Al$_3$Ti$_6$CN$_2$ in C2/m / DFT (r2SCAN) / mean distance d$_{avg}$ of the 3 nearest atoms from the Ti site 2.085 angstrom
Ta2WTiC2 in Pm / DFT (r2SCAN) / mean distance d$_{avg}$ of the 3 nearest atoms from the Ti site 2.133 angstrom
Ta2Ti4CN2 in C2 / DFT (r2SCAN) / mean distance d$_{avg}$ of the 3 nearest atoms from the Ti site 2.117 angstrom
VTi$_3$C$_2$Si$_2$ in Pm / DFT (r2SCAN) / mean distance d$_{avg}$ of the 3 nearest atoms from the Ti site 2.115 angstrom